{"formula": "tetragonal TiNbN2", "sg": "P4/mmm, tetragonal", "xc": "WC", "density of states within about 0.2 eV of the Fermi level [states/eV per atom]": 0.482}
{"formula": "cubic RuSi (ruthenium monosilicide)", "sg": "Pm-3m, cubic", "case": "in the unit cell of CoSi", "xc": "SCAN", "density of states within about 0.2 eV of the Fermi level [states/eV per atom]": 0.108}
{"formula": "orthorhombic Ti3WIrCu5", "sg": "Amm2, orthorhombic", "case": "P = 4 GPa", "xc": "PBEsol", "density of states within about 0.2 eV of the Fermi level [states/eV per atom]": 0.676}
{"formula": "hexagonal SnS2 (tin(IV) sulfide)", "sg": "P63/mmc, hexagonal", "xc": "PBEsol+D3(BJ)", "remark": "doubtful", "density of states within about 0.2 eV of the Fermi level [states/eV per atom]": 0.170}
{"formula": "orthorhombic RuNiGeSi", "sg": "Pmn21, orthorhombic", "xc": "revTPSS", "remark": "doubtful", "density of states within about 0.2 eV of the Fermi level [states/eV per atom]": 0.094}
{"formula": "δ-ZrH2", "sg": "Fm-3m", "xc": "r2SCAN", "density of states within about 0.2 eV of the Fermi level [states/eV per atom]": 0.443, "mean Fermi velocity [10⁵ m/s]": 2.672}
{"formula": "cubic MgNb3", "sg": "Pm-3m, cubic", "xc": "PBEsol", "density of states within about 0.2 eV of the Fermi level [states/eV per atom]": 1.348, "energy relative to the Pm-3n structure [meV/atom]": 9.470}
{"formula": "NbWS2Se2", "case": "freestanding sheet, isotropic in-plane strain of +1.5%", "xc": "PBEsol", "density of states within about 0.2 eV of the Fermi level [states/eV per atom]": 0.489, "energy relative to the unstrained cell [meV/atom]": 5.913, "mean in-plane stress, positive in tension [N/m]": 2.134}
{"formula": "trigonal Ga3AlSb2As2", "sg": "P3m1, trigonal", "xc": "WC", "density of states within about 0.2 eV of the Fermi level [states/eV per atom]": 0.031}
{"formula": "tetragonal Sr2InVO6", "sg": "P4/mmm, tetragonal", "xc": "AM05", "density of states within about 0.2 eV of the Fermi level [states/eV per atom]": 0.081}
{"formula": "tetragonal PbVGe2", "sg": "P-4m2, tetragonal", "case": "in the unit cell of PbSiGe2", "xc": "optB86b-vdW", "density of states within about 0.2 eV of the Fermi level [states/eV per atom]": 0.793, "mean Fermi velocity [10⁵ m/s]": 2.958, "spin polarisation near the Fermi level [%]": 39.12, "largest spin moment on one atom [μB]": 0.645}
{"formula": "B2 CoTi", "xc": "PBEsol", "density of states within about 0.2 eV of the Fermi level [states/eV per atom]": 1.067, "mean Fermi velocity [10⁵ m/s]": 3.231, "largest spin moment on one atom [μB]": 0.812}
{"formula": "rocksalt zirconium mononitride", "sg": "Fm-3m, cubic", "xc": "LDA+SOC", "density of states within about 0.2 eV of the Fermi level [states/eV per atom]": 0.340, "mean Fermi velocity [10⁵ m/s]": 9.993}
{"formula": "cubic YB6 (yttrium hexaboride)", "sg": "Pm-3m, cubic", "xc": "PBEsol", "density of states within about 0.2 eV of the Fermi level [states/eV per atom]": 0.125}
{"formula": "hexagonal close-packed zinc metal", "xc": "r²SCAN+rVV10", "density of states within about 0.2 eV of the Fermi level [states/eV per atom]": 0.171, "mean Fermi velocity [10⁵ m/s]": 15.26}
{"formula": "GdMnPb", "sg": "P63/mmc", "xc": "PBE", "remark": "not the ground state", "density of states within about 0.2 eV of the Fermi level [states/eV per atom]": 1.551, "spin polarisation near the Fermi level [%]": -52.87, "largest spin moment on one atom [μB]": 6.688}